Computed values

GW (G0W0@r²SCAN) gives MgHg2Se3 (Imm2) a calculated Eg of 1.09 eV.
r²SCAN gives BaFeAsF (P4/nmm) a net magnetization of 0.00 μB/atom.
r²SCAN gives Ca2Pd2Au (C2/c) a hyperbolic window width of 0.00 eV and an average interband dielectric loss factor ε″ over the 800–2500 nm band of 28.
r²SCAN predicts that AgZnF5 (P-1) has a formation energy from the elements of -1.72 eV per atom.